Relaxed structures from a DFT study of Ni(CO)3 adsorbed on Al/Ni-terminated NiAl(110) precovered with 12.8 Al per nm²

They can include metastable forms and reference structures, such as a clean host or a free molecule. Learned potentials proposed many of the starting structures, and made any amorphous part.

A slab (Al44C3Ni33O3), relaxed in rev-vdW-DF2 with the first 32 atoms held:
83
Lattice="9.9787 0 0 -3.3262 9.408 0 0 0 25" pbc="T T F"
Ni 0 0 6
Al 2.495 0 6
Ni 4.989 0 6
Al 7.484 0 6
Al -0.832 2.352 6
Ni 1.663 2.352 6
Al 4.158 2.352 6
Ni 6.652 2.352 6
Ni -1.663 4.704 6
Al 0.832 4.704 6
Ni 3.326 4.704 6
Al 5.821 4.704 6
Al -2.495 7.056 6
Ni 0 7.056 6
Al 2.495 7.056 6
Ni 4.989 7.056 6
Al 0.832 1.176 8.037
Ni 3.326 1.176 8.037
Al 5.821 1.176 8.037
Ni 8.316 1.176 8.037
Ni 0 3.528 8.037
Al 2.495 3.528 8.037
Ni 4.989 3.528 8.037
Al 7.484 3.528 8.037
Al -0.832 5.88 8.037
Ni 1.663 5.88 8.037
Al 4.158 5.88 8.037
Ni 6.653 5.88 8.037
Ni -1.663 8.232 8.037
Al 0.832 8.232 8.037
Ni 3.326 8.232 8.037
Al 5.821 8.232 8.037
Ni 1.664 2.386 10.027
Al 4.178 2.401 10.021
Ni 3.318 4.746 10.046
Al -0.867 9.38 10.032
Ni 6.605 9.397 10.002
Ni 6.66 2.329 10.068
Al 9.123 2.337 10.059
Ni -1.661 4.702 10.064
Al 5.814 4.688 10.062
Al 0.832 4.751 10.063
Ni 4.972 7.043 10.065
Al -2.486 7.059 10.051
Ni 0.012 7.103 10.145
Al 2.484 7.094 10.134
Ni 1.632 9.403 10.071
Al 4.126 9.393 10.114
Ni 3.293 1.231 11.868
Al 0.815 1.188 11.96
Ni -0.014 3.548 12.012
Ni 6.663 5.871 12.035
Al 5.826 8.229 12.01
Al 5.797 1.18 12.065
Al 2.458 3.542 12.079
Ni 4.922 3.549 12.122
Al 7.484 3.526 12.096
Al -0.86 5.879 12.126
Al 4.182 5.858 12.108
Ni 1.615 5.961 12.141
Ni -1.662 8.234 12.108
Ni 8.271 1.191 12.181
Ni 3.324 8.203 12.352
Al 0.8 8.36 12.447
Al 3.972 1.825 14.088
Al -0.373 2.261 14.13
Al 0.794 4.591 14.135
Al 6.006 4.737 14.152
Al 7.076 7.103 14.172
Al 1.402 0.143 14.285
Al 2.716 6.662 14.256
Al 5.205 9.21 14.39
Al 6.918 2.265 14.532
Al 2.606 9.279 14.529
C 0.657 8.715 14.649
Al 3.482 4.247 14.688
Al -0.338 6.921 14.699
O 3.066 0.452 15.024
Ni 1.5 7.782 16.182
C 2.456 6.581 17.07
C 0.765 8.802 17.48
O 3.039 5.85 17.746
O 3.625 0.061 18.288

A slab (Al44C3Ni33O3), relaxed in rev-vdW-DF2 with the first 32 atoms held:
83
Lattice="9.9787 0 0 -3.3262 9.408 0 0 0 25" pbc="T T F"
Ni 0 0 6
Al 2.495 0 6
Ni 4.989 0 6
Al 7.484 0 6
Al -0.832 2.352 6
Ni 1.663 2.352 6
Al 4.158 2.352 6
Ni 6.652 2.352 6
Ni -1.663 4.704 6
Al 0.832 4.704 6
Ni 3.326 4.704 6
Al 5.821 4.704 6
Al -2.495 7.056 6
Ni 0 7.056 6
Al 2.495 7.056 6
Ni 4.989 7.056 6
Al 0.832 1.176 8.037
Ni 3.326 1.176 8.037
Al 5.821 1.176 8.037
Ni 8.316 1.176 8.037
Ni 0 3.528 8.037
Al 2.495 3.528 8.037
Ni 4.989 3.528 8.037
Al 7.484 3.528 8.037
Al -0.832 5.88 8.037
Ni 1.663 5.88 8.037
Al 4.158 5.88 8.037
Ni 6.653 5.88 8.037
Ni -1.663 8.232 8.037
Al 0.832 8.232 8.037
Ni 3.326 8.232 8.037
Al 5.821 8.232 8.037
Al 9.133 2.31 10.032
Ni 1.695 2.365 10.028
Al 0.871 4.739 10.021
Ni 3.37 4.71 10.047
Ni 6.658 9.36 10.002
Ni 4.987 0.001 10.064
Al 7.484 0.01 10.051
Al 4.202 2.368 10.063
Ni 6.693 2.379 10.144
Al 5.861 4.708 10.134
Ni 8.322 4.674 10.071
Al 2.482 7.045 10.061
Ni 4.983 7.036 10.064
Al 7.481 7.021 10.115
Ni -0.023 7.056 10.069
Al -0.838 9.381 10.059
Ni 0.063 3.515 11.869
Al 0.848 1.165 11.96
Ni 3.349 1.169 12.013
Ni 3.314 8.239 12.034
Al 5.816 8.237 12.009
Al 5.829 1.149 12.125
Ni 8.316 1.179 12.108
Al 2.52 3.499 12.08
Ni 5.08 3.508 12.137
Ni 1.706 5.825 12.121
Al -0.819 5.859 12.066
Al 4.13 5.896 12.107
Al 0.83 8.231 12.096
Ni -1.634 8.196 12.18
Al 7.615 3.543 12.445
Ni 6.627 5.87 12.358
Al 2.255 0.401 14.131
Al 4.061 2.279 14.136
Al 0.396 4.351 14.09
Al 2.465 7.241 14.152
Al 4.338 9.04 14.171
Al -0.333 1.368 14.285
Al 5.375 4.777 14.252
Al 6.947 7.974 14.387
Al 7.882 5.55 14.532
Al -0.169 7.277 14.533
Al 6.636 1.99 14.692
C 7.996 3.526 14.651
Al 2.842 4.699 14.691
O -0.599 3.039 15.025
Ni 6.834 4.011 16.181
C 5.415 4.604 17.064
C 8.008 3.575 17.484
O 4.558 4.982 17.739
O 8.769 3.3 18.296

A slab (Al44C3Ni33O3), relaxed in rev-vdW-DF2 with the first 32 atoms held:
83
Lattice="9.9787 0 0 -3.3262 9.408 0 0 0 25" pbc="T T F"
Ni 0 0 6
Al 2.495 0 6
Ni 4.989 0 6
Al 7.484 0 6
Al -0.832 2.352 6
Ni 1.663 2.352 6
Al 4.158 2.352 6
Ni 6.652 2.352 6
Ni -1.663 4.704 6
Al 0.832 4.704 6
Ni 3.326 4.704 6
Al 5.821 4.704 6
Al -2.495 7.056 6
Ni 0 7.056 6
Al 2.495 7.056 6
Ni 4.989 7.056 6
Al 0.832 1.176 8.037
Ni 3.326 1.176 8.037
Al 5.821 1.176 8.037
Ni 8.316 1.176 8.037
Ni 0 3.528 8.037
Al 2.495 3.528 8.037
Ni 4.989 3.528 8.037
Al 7.484 3.528 8.037
Al -0.832 5.88 8.037
Ni 1.663 5.88 8.037
Al 4.158 5.88 8.037
Ni 6.653 5.88 8.037
Ni -1.663 8.232 8.037
Al 0.832 8.232 8.037
Ni 3.326 8.232 8.037
Al 5.821 8.232 8.037
Al 4.163 2.356 10.045
Al 0.834 4.709 10.033
Al 2.48 7.036 10.015
Al -2.494 7.063 10.046
Ni 0.007 0.011 10.083
Ni 4.996 0.003 10.059
Al 7.506 0.032 10.084
Ni 1.649 2.343 10.088
Al 9.133 2.333 10.097
Ni 6.659 2.362 10.083
Ni 3.339 4.69 10.072
Al 5.818 4.699 10.053
Ni 8.311 4.689 10.087
Ni -0.018 7.064 10.072
Ni 4.988 7.064 10.059
Al -0.836 9.404 10.054
Ni 3.34 1.177 12.049
Ni 1.663 5.883 12.018
Ni 6.645 5.893 12.048
Ni 3.283 8.173 11.977
Al 0.828 1.181 12.147
Al 5.831 1.167 12.096
Al 2.506 3.523 12.129
Ni 4.959 3.538 12.065
Al 7.488 3.527 12.147
Ni 0.038 3.585 12.051
Al -0.843 5.89 12.128
Al 4.167 5.877 12.127
Ni -1.646 8.209 12.068
Al 0.823 8.242 12.127
Al 5.807 8.239 12.096
Ni 8.321 1.186 12.326
Al 2.475 0.151 14.128
Al 4.182 2.197 14.143
Al -0.626 2.643 14.142
Al 5.964 4.733 14.126
Al 0.867 4.759 14.101
Al 2.483 7.045 14.102
Al 7.325 7.023 14.143
Al 3.957 9.125 14.068
Al 9.825 0.112 14.688
Al 6.811 2.244 14.691
Al 3.424 4.64 14.724
Al -0.098 7.131 14.723
Ni 8.838 1.932 16.53
C 0.582 1.912 17.066
C 8.25 3.551 17.066
C 7.889 0.59 17.291
O 1.669 1.962 17.437
O 7.941 4.596 17.435
O 3.981 9.178 17.847

A slab (Al44C3Ni33O3), relaxed in rev-vdW-DF2 with the first 32 atoms held:
83
Lattice="9.9787 0 0 -3.3262 9.408 0 0 0 25" pbc="T T F"
Ni 0 0 6
Al 2.495 0 6
Ni 4.989 0 6
Al 7.484 0 6
Al -0.832 2.352 6
Ni 1.663 2.352 6
Al 4.158 2.352 6
Ni 6.652 2.352 6
Ni -1.663 4.704 6
Al 0.832 4.704 6
Ni 3.326 4.704 6
Al 5.821 4.704 6
Al -2.495 7.056 6
Ni 0 7.056 6
Al 2.495 7.056 6
Ni 4.989 7.056 6
Al 0.832 1.176 8.037
Ni 3.326 1.176 8.037
Al 5.821 1.176 8.037
Ni 8.316 1.176 8.037
Ni 0 3.528 8.037
Al 2.495 3.528 8.037
Ni 4.989 3.528 8.037
Al 7.484 3.528 8.037
Al -0.832 5.88 8.037
Ni 1.663 5.88 8.037
Al 4.158 5.88 8.037
Ni 6.653 5.88 8.037
Ni -1.663 8.232 8.037
Al 0.832 8.232 8.037
Ni 3.326 8.232 8.037
Al 5.821 8.232 8.037
Ni 3.315 4.686 10.031
Ni 4.997 7.065 10.024
Ni 0.008 0.009 10.062
Al 7.487 0.003 10.064
Al 4.167 2.349 10.053
Ni 6.654 2.348 10.072
Ni 1.668 2.357 10.07
Al 9.144 2.352 10.065
Al 0.827 4.711 10.053
Al 5.828 4.692 10.052
Ni 8.312 4.707 10.117
Al -2.491 7.058 10.064
Ni -0.002 7.055 10.072
Al 2.483 7.058 10.053
Al -0.828 9.404 10.064
Ni 1.67 9.405 10.117
Al 4.15 5.867 11.973
Al 0.841 1.186 12.133
Ni 3.336 1.195 12.069
Al 5.837 1.168 12.144
Ni 8.342 1.151 12.083
Ni 0.017 3.54 12.069
Ni 5.013 3.508 12.087
Al 7.492 3.524 12.143
Al 2.513 3.55 12.12
Al -0.841 5.89 12.143
Ni 1.64 5.894 12.089
Ni 6.631 5.864 12.104
Ni -1.691 8.247 12.081
Al 0.829 8.237 12.143
Ni 3.324 8.205 12.105
Al 5.813 8.217 12.088
Al 2.61 0.072 14.129
Al 4.114 2.259 14.128
Al -0.798 2.479 14.129
Al 0.761 4.627 14.129
Al 5.578 4.94 14.122
Al 2.805 6.905 14.124
Al 7.412 7.038 14.099
Al 4.172 9.328 14.105
Al 6.644 2.464 14.681
Al 0.114 7.083 14.677
Al 0.132 0.179 14.9
C 4.234 5.982 15.31
Al 2.945 4.161 15.431
Ni 5.469 7.712 15.721
O 3.786 5.347 16.471
C 6.643 6.898 16.796
C 4.338 8.552 16.821
O 7.317 6.385 17.579
O 3.651 9.025 17.616

A slab (Al44Ni32), relaxed in rev-vdW-DF2 with the first 32 atoms held:
76
Lattice="9.9787 0 0 -3.3262 9.408 0 0 0 25" pbc="T T F"
Ni 0 0 6
Al 2.495 0 6
Ni 4.989 0 6
Al 7.484 0 6
Al -0.832 2.352 6
Ni 1.663 2.352 6
Al 4.158 2.352 6
Ni 6.652 2.352 6
Ni -1.663 4.704 6
Al 0.832 4.704 6
Ni 3.326 4.704 6
Al 5.821 4.704 6
Al -2.495 7.056 6
Ni 0 7.056 6
Al 2.495 7.056 6
Ni 4.989 7.056 6
Al 0.832 1.176 8.037
Ni 3.326 1.176 8.037
Al 5.821 1.176 8.037
Ni 8.316 1.176 8.037
Ni 0 3.528 8.037
Al 2.495 3.528 8.037
Ni 4.989 3.528 8.037
Al 7.484 3.528 8.037
Al -0.832 5.88 8.037
Ni 1.663 5.88 8.037
Al 4.158 5.88 8.037
Ni 6.653 5.88 8.037
Ni -1.663 8.232 8.037
Al 0.832 8.232 8.037
Ni 3.326 8.232 8.037
Al 5.821 8.232 8.037
Ni -3.325 9.406 9.992
Ni 4.99 -0.001 10.071
Al 7.487 0.024 10.086
Ni 1.657 2.339 10.052
Al 4.149 2.346 10.064
Al 9.121 2.334 10.081
Ni 6.641 2.351 10.072
Ni -1.662 4.703 10.064
Al 0.836 4.694 10.062
Ni 3.327 4.703 10.071
Al 5.819 4.713 10.063
Al -2.468 7.072 10.082
Ni 0.012 7.056 10.072
Al 2.504 7.061 10.064
Ni 4.997 7.069 10.053
Al -0.833 9.383 10.086
Al 0.803 1.135 12.005
Al 5.85 8.272 12.005
Ni 3.32 1.159 12.102
Al 5.797 1.166 12.121
Ni -0.01 3.501 12.082
Al 2.492 3.49 12.129
Al 7.471 3.543 12.088
Ni 4.948 3.559 12.055
Ni 1.708 5.846 12.056
Al -0.817 5.864 12.087
Al 4.162 5.917 12.13
Ni 6.664 5.905 12.086
Al 0.854 8.241 12.122
Ni 3.333 8.248 12.101
Ni 8.242 1.22 12.286
Ni -1.591 8.188 12.287
Al 0.863 4.667 14.084
Al 5.784 4.742 14.086
Al -0.289 2.098 14.244
Al 4.225 2.201 14.196
Al 2.424 7.211 14.196
Al 6.94 7.316 14.249
Al 2.081 0.47 14.252
Al 4.57 8.941 14.251
Al 6.948 2.143 14.505
Al -0.299 7.268 14.506
Al 8.312 4.711 14.629
Al 3.323 4.706 14.827
